Simulation summary

According to r²SCAN, tetragonal FeK<sub>3</sub>O<sub>2</sub> [P4<sub>2</sub>/mnm] has a net spin moment of 0.0 Bohr magnetons per atom.

According to r²SCAN, hexagonal GdInO<sub>3</sub> [P6<sub>3</sub>/mmc] has a net spin moment of 0.0 Bohr magnetons per atom.

At the GGA-PBE level, K2Cu2ZrS4 [P42/mcm] shows a net spin moment of 0.0 Bohr magnetons per atom.

At the r²SCAN level, franklinite (Fe<sub>2</sub>O<sub>4</sub>Zn) shows a net spin moment of 0.0 Bohr magnetons per atom.

According to r2SCAN+rVV10, trigonal Te [P-3m1] has a net spin moment of 0.0 Bohr magnetons per atom.

At the r²SCAN level, ZnAlPSe [Pmc21] shows a net spin moment of 0.0 Bohr magnetons per atom.

According to r2SCAN+D4, rhombohedral BiF<sub>3</sub> [R-3] has a net spin moment of 0.0 Bohr magnetons per atom.

At the r2SCAN+U level, trigonal Ac<sub>2</sub>MnNiO<sub>6</sub> [P-3m1] (remark: the magnetic order is undecided) shows a net spin moment of 0.0 Bohr magnetons per atom.

At the r²SCAN level, CdMoO₃(SO₄) [P2₁] shows a net spin moment of 0.0 Bohr magnetons per atom.

At the r²SCAN level, tetragonal B<sub>2</sub>Be<sub>7</sub>Ni [I4/mmm] shows a net spin moment of 0.0 Bohr magnetons per atom.

According to HSEsol, rhombohedral Al<sub>3</sub>InSe<sub>5</sub> [R32] has a net spin moment of 0.0 Bohr magnetons per atom.

At the r²SCAN level, tetragonal GaMnPd<sub>2</sub> [I4/mmm] shows a net spin moment of 1.1 Bohr magnetons per atom.

At the GGA-PBE level, NaVN2 [Pna21] shows a net spin moment of 0.0 Bohr magnetons per atom.

According to r2SCAN+rVV10, tetragonal HfNTe [P4/nmm] has a net spin moment of 0.0 Bohr magnetons per atom.

At the GGA-PBE level, hexagonal BiZr [P6<sub>3</sub>/mmc] shows a net spin moment of 0.0 Bohr magnetons per atom.

At the vdW-DF3-opt2 level, trigonal GeSb<sub>4</sub>Te<sub>4</sub> [P-3m1] shows a net spin moment of 0.0 Bohr magnetons per atom.

At the GGA-PBE level, cubic CdPd<sub>2</sub>Y [Fm-3m] shows a net spin moment of 0.0 Bohr magnetons per atom.

At the r2SCAN+U+rVV10 level, cubic Cl<sub>3</sub>RbTi [Pm-3m] (remark: the magnetic order is undecided) shows a net spin moment of 0.0 Bohr magnetons per atom.

At the r²SCAN level, monoclinic KNa<sub>5</sub>Nb<sub>2</sub>O<sub>8</sub> [Pm] shows a net spin moment of 0.0 Bohr magnetons per atom.

At the r²SCAN level, rhombohedral B<sub>2</sub>BiNaO<sub>6</sub> [R-3c] shows a net spin moment of 0.0 Bohr magnetons per atom.

At the r²SCAN level, trigonal Ca<sub>2</sub>H<sub>7</sub>La [P3m1] shows a net spin moment of 0.0 Bohr magnetons per atom.

At the r2SCAN+rVV10 level, tetragonal AgBI<sub>4</sub> [P-42c] shows a net spin moment of 0.0 Bohr magnetons per atom.

According to GGA-PBE, orthorhombic PtSeSn [Pca2<sub>1</sub>] has a net spin moment of 0.0 Bohr magnetons per atom.

At the r2SCAN+rVV10 level, monoclinic F<sub>5</sub>HOP<sub>2</sub> [P2<sub>1</sub>/m] shows a net spin moment of 0.0 Bohr magnetons per atom.